First-principles data

With GAM, we obtain for CaCdAsH (P63mc) (+1.5% uniaxial strain along [11-20]) a strain energy per atom of 0.856 meV per atom and an applied uniaxial stress (σ > 0 for tension) of 0.889 GPa. Calculations on ZrSSe (P2_1/m, monoclinic) (-1.5% biaxial strain in the (100) plane) with optPBE-vdW yield a strain energy per atom of 5.064 meV per atom and a mean biaxial stress (tension positive) of -2.113 GPa. Calculations on β-HgS (F-43m, cubic) (-1% uniaxial strain along [001]) with PBEsol yield a strain energy per atom of 0.157 meV per atom and an applied uniaxial stress (σ > 0 for tension) of -0.205 GPa. Calculations on MoN2 (P-6m2, hexagonal) (-3% biaxial strain in the (0001) plane) with PBEsol yield a strain energy per atom of 37.47 meV per atom and a mean biaxial stress (tension positive) of -22.17 GPa. Calculations on BeZnTe2 (P-4m2) (-1.6% uniaxial strain along [110]) with PBEsol yield a strain energy per atom of 1.071 meV per atom and an applied uniaxial stress (σ > 0 for tension) of -0.869 GPa. With r2SCAN, we obtain for pseudocubic Si3P4 (P-43m, cubic) (-1.5% biaxial strain in the (110) plane) a strain energy per atom of 5.206 meV per atom and a mean biaxial stress (tension positive) of -2.978 GPa. Calculations on SnSi2 (P3m1, trigonal) (+3.6% biaxial strain in the (0001) plane) with r2SCAN yield a strain energy per atom of 30.35 meV per atom and a mean biaxial stress (tension positive) of 5.117 GPa. Calculations on β-Si3N4 (+2.25% shear strain between [0001] and [1-100]) with LDA yield a strain energy per atom of 1.587 meV per atom and a shear stress τ of 2.188 GPa. Calculations on ordered Zn0.5Hg0.5Se0.5Te0.5 (P3m1, trigonal) (+3% biaxial strain in the (001) plane, other dimensions held) with PET-OMAD-S (machine-learned potential) yield a strain energy per atom of 16.22 meV per atom and a mean biaxial stress (tension positive) of 2.843 GPa. Calculations on ordered Ba0.5Sr0.5CuSF (P4mm, tetragonal) (+1.2% shear strain between [110] and [001]) with PBEsol+U yield a strain energy per atom of 0.349 meV per atom and a shear stress τ of 0.530 GPa. With PBEsol, we obtain for ordered In0.5Ga0.5As0.5P0.5 (P-4m2, tetragonal) (+1.5% uniaxial strain along [001], other dimensions held) a strain energy per atom of 1.715 meV per atom and an applied uniaxial stress (σ > 0 for tension) of 1.522 GPa. Calculations on TiTaSb (I4/mmm, tetragonal) (+3.6% shear strain between [001] and [110]) with SevenNet-0 (machine-learned potential) yield a strain energy per atom of -0.175 meV per atom and a shear stress τ of -0.015 GPa.